Computed values

Zn2InP2 (I4/mmm) by PET-OMAD-S (machine-learned potential) -> minimum optical phonon frequency ω_min at the Γ point (imaginary modes negative) 45.07 cm⁻¹
V₄ZnC₂As (P-6m2) by HSE06 -> minimum optical phonon frequency ω_min at the Γ point (imaginary modes negative) 101.8 cm⁻¹
SrScNi2Ga2 (P-3m1) by HSE06 -> minimum optical phonon frequency ω_min at the Γ point (imaginary modes negative) 81.88 cm⁻¹
Pd₂Ga (C2/m) by PET-OMat-S (machine-learned potential) -> minimum optical phonon frequency ω_min at the Γ point (imaginary modes negative) 40.59 cm⁻¹
Ca₃Ag₃As₂Sb (P-62m) by PBEsol -> minimum optical phonon frequency ω_min at the Γ point (imaginary modes negative) 64.39 cm⁻¹
Ag₉Au (P4/m) by SevenNet-0 (machine-learned potential) -> minimum optical phonon frequency ω_min at the Γ point (imaginary modes negative) 62.47 cm⁻¹
Fe₆CoSi₇ (P4/mmm) by PBEsol -> minimum optical phonon frequency ω_min at the Γ point (imaginary modes negative) 69.54 cm⁻¹
Sc2NAs (R-3m) by MACE-MPA-0 (machine-learned potential) -> minimum optical phonon frequency ω_min at the Γ point (imaginary modes negative) 151.6 cm⁻¹
WNi (Pmma) by PET-OMat-S (machine-learned potential) -> minimum optical phonon frequency ω_min at the Γ point (imaginary modes negative) 57.12 cm⁻¹
Ba2SrZn3In9 (Fmm2) by PET-MAD-S 1.6 (machine-learned potential) -> minimum optical phonon frequency ω_min at the Γ point (imaginary modes negative) 48.69 cm⁻¹
Pb₄As₂O (I4mm) by LDA -> minimum optical phonon frequency ω_min at the Γ point (imaginary modes negative) -48.63 cm⁻¹
Hf₂TaB₆ (P6/mmm) by PBEsol -> minimum optical phonon frequency ω_min at the Γ point (imaginary modes negative) 177.2 cm⁻¹
Nb₂GaAl₃ (R-3m) by HSE06 -> minimum optical phonon frequency ω_min at the Γ point (imaginary modes negative) 92.84 cm⁻¹
NaFeF₆ (R-3) by PBEsol -> minimum optical phonon frequency ω_min at the Γ point (imaginary modes negative) -48.10 cm⁻¹
CrRh (Pmma) by PBEsol -> minimum optical phonon frequency ω_min at the Γ point (imaginary modes negative) -34.41 cm⁻¹
LaNiGa₅ (P4/mmm) by r²SCAN -> minimum optical phonon frequency ω_min at the Γ point (imaginary modes negative) 12.74 cm⁻¹